Computed values

crystal & symmetry & case & functional & result \\
\hline
Ta$_{2}$Se$_{3}$S & - & 2D sheet & PBE & density of states within about 0.2 eV of the Fermi level 0.712 states/eV per atom \\
NiAu$_{2}$In$_{3}$ & P3m1 & - & PBEsol & density of states within about 0.2 eV of the Fermi level 0.368 states/eV per atom \\
Zr$_{2}$N & P4$_{2}$/mnm & +3.6% strain along [001], no Poisson relaxation & SCAN & density of states within about 0.2 eV of the Fermi level 0.482 states/eV per atom \\
HfTi$_{2}$MoN$_{4}$ & P3m1 & - & PBE & density of states within about 0.2 eV of the Fermi level 0.591 states/eV per atom \\
RuNiAl$_{2}$ & P4/mmm & - & LAK & density of states within about 0.2 eV of the Fermi level 0.327 states/eV per atom; mean Fermi velocity 5.570 10⁵ m/s \\
MnFeAl$_{2}$Sn$_{2}$ & P$\bar{4}$m2 & - & AM05 & density of states within about 0.2 eV of the Fermi level 0.816 states/eV per atom; spin polarisation near the Fermi level -61.85 %; largest spin moment on one atom 1.747 μB \\
hcp Pt & P6$_{3}$/mmc & - & PBEsol & density of states within about 0.2 eV of the Fermi level 1.875 states/eV per atom; mean Fermi velocity 3.774 10⁵ m/s \\
InGaPSb & P3m1 & -1% isotropic strain within the (0001) plane & r2SCAN+D3(BJ) & density of states within about 0.2 eV of the Fermi level 0.132 states/eV per atom \\
TiMo$_{7}$ & C2/m & - & PBE & density of states within about 0.2 eV of the Fermi level 0.494 states/eV per atom \\
LaRhGe$_{3}$ & I4mm & - & WC & density of states within about 0.2 eV of the Fermi level 0.330 states/eV per atom \\
Fe$_{6}$CoPtNi$_{2}$ & P4mm & - & rSCAN & density of states within about 0.2 eV of the Fermi level 0.629 states/eV per atom; spin polarisation near the Fermi level -60.83 %; largest spin moment on one atom 3.069 μB \\
Si5Ge3Sn2 & R3m & - & AM05 & density of states within about 0.2 eV of the Fermi level 0.077 states/eV per atom \\
SnSi2 & I4/mmm & -0.75% biaxial strain in the (110) plane & PBEsol & density of states within about 0.2 eV of the Fermi level 0.455 states/eV per atom; mean Fermi velocity 12.70 10⁵ m/s; mean in-plane stress, positive in tension -1.274 GPa \\
PtIn2 & Fm-3m & +2% biaxial strain in the (001) plane & PBEsol & density of states within about 0.2 eV of the Fermi level 0.388 states/eV per atom; mean Fermi velocity 11.12 10⁵ m/s; energy relative to the unstrained cell 6.989 meV/atom; mean in-plane stress, positive in tension 2.568 GPa \\
CeZnCuO4 & I4mm & on the lattice of CeCdCuO4 & PBEsol & density of states within about 0.2 eV of the Fermi level 0.172 states/eV per atom \\
Au$_{2}$CdSnTe$_{4}$ & I$\bar{4}$2m & at 1 GPa & PBEsol & density of states within about 0.2 eV of the Fermi level 0.122 states/eV per atom \\
rutile-type WO$_{2}$ & - & - & PBE+rVV10L & density of states within about 0.2 eV of the Fermi level 0.263 states/eV per atom \\
TaMo3S8 & - & sheet & PBEsol+SOC & density of states within about 0.2 eV of the Fermi level 0.287 states/eV per atom \\
Pt$_{4}$SiHf$_{3}$ & Pm & - & TPSS & density of states within about 0.2 eV of the Fermi level 0.512 states/eV per atom \\
TiTaO$_{4}$ & I$\bar{4}$m2 & - & r²SCAN & density of states within about 0.2 eV of the Fermi level 0.444 states/eV per atom; spin polarisation near the Fermi level 85.18 %; largest spin moment on one atom 0.681 μB \\
Li$_{2}$Sn$_{2}$C$_{3}$ & R3m & +1.6% isotropic strain within the (0001) plane & PW91 & density of states within about 0.2 eV of the Fermi level 0.348 states/eV per atom \\
AlB2-type ZrB$_{2}$ & P6/mmm & -1.2% isotropic strain within the (0001) plane & PBEsol & density of states within about 0.2 eV of the Fermi level 0.100 states/eV per atom \\
Ni4N & Pm-3m & +1% biaxial strain in the (110) plane & LDA (VWN) & density of states within about 0.2 eV of the Fermi level 1.588 states/eV per atom; spin polarisation near the Fermi level -40.41 %; largest spin moment on one atom 0.595 μB \\
hexagonal VWS4 & P-6m2 & - & PBE+D3(BJ) & density of states within about 0.2 eV of the Fermi level 0.308 states/eV per atom; spin polarisation near the Fermi level -37.01 %; largest spin moment on one atom 0.691 μB \\